Computed values

Task: estimate the ωB97M-V//ωB97X-D3(BJ) result for gaseous Pt(CO)2(PF3) (name: dicarbonyl(trifluorophosphine)platinum).
Answer: Pt 5d component of the MO emptied upon vertical ionization 44 %, C 2p component of the MO emptied upon vertical ionization 13 %, P 3s component of the MO emptied upon vertical ionization 11 %, O 2p component of the MO emptied upon vertical ionization 11 %, P 3p component of the MO emptied upon vertical ionization 6 % and C 2s component of the MO emptied upon vertical ionization 6 %